DFT results

lanthanum nickel copper silicide (La2Ni4CuSi3) (P-4m2, tetragonal), -1.5% (110) biaxial strain / MS1 / R(589 nm) 54.95 % / 589 nm refractive index 2.503 / k (589 nm) 3.154 / 193 nm refractive index 1.605 / k (193 nm) 2.052
K2CuAuF6 (I4/mmm) / r2SCAN (remark: doubtful: the result may have an error that comes from the set-up or the analysis) / R(589 nm) 23.00 %
cubic titanium(IV) sulfide / PBEsol / R(589 nm) 37.65 % / 589 nm refractive index 2.220 / k (589 nm) 1.968 / 193 nm refractive index 1.106 / k (193 nm) 1.824 [measured: TiS2 (P-3m1): refractive index 3.79 (at 589 nm, only one index listed)]
Hf3Pb intermetallic (Pm-3m, cubic) / r2SCAN / R(589 nm) 45.24 % / 589 nm refractive index 2.242 / k (589 nm) 2.422 / 193 nm refractive index 1.603 / k (193 nm) 2.698
BaSr3O8 (Pmm2) / DD-r2SCANH / R(589 nm) 4.959 % / 589 nm refractive index 1.573 / k (589 nm) 0.000 / 193 nm refractive index 1.753 / k (193 nm) 0.005
Au6ZnGa intermetallic (Fmmm, orthorhombic) / PBEsol / R(589 nm) 73.53 % / k (589 nm) 3.543 / k (193 nm) 1.637
YZr2Au3 (P4/mmm) / r2SCAN / R(589 nm) 52.20 % / 589 nm refractive index 1.553 / k (589 nm) 2.546 / 193 nm refractive index 2.149 / k (193 nm) 2.289
Pt5Au intermetallic (Cmmm, orthorhombic) / PBEsol / R(589 nm) 75.61 % / 589 nm refractive index 1.980 / k (589 nm) 4.857 / 193 nm refractive index 1.624 / k (193 nm) 1.263
Cu2HgSnTe4 (I-4) / vdW-DF2 / R(589 nm) 37.41 % / 589 nm refractive index 3.242 / k (589 nm) 1.651 / 193 nm refractive index 1.281 / k (193 nm) 2.118
carbon diselenide (P63/mmc, hexagonal) / BEEF-vdW / R(589 nm) 48.34 % / 589 nm refractive index 4.101 / k (589 nm) 2.394 / 193 nm refractive index 0.437 / k (193 nm) 2.219
Zr6GeSi (P-6m2, hexagonal) / mTASK / R(589 nm) 52.52 % / 589 nm refractive index 3.081 / k (589 nm) 3.050 / 193 nm refractive index 2.145 / k (193 nm) 2.376
magnesium metastannate (P4/mbm, tetragonal) / HSE06+BSE / R(589 nm) 12.20 % / 589 nm refractive index 2.073